* cubic Zr63Os (Im-3m): r²SCAN average volume per atom 23.1 Å³/atom
* orthorhombic AgZn2BO4 (Pmn21): r²SCAN average volume per atom 10.5 Å³/atom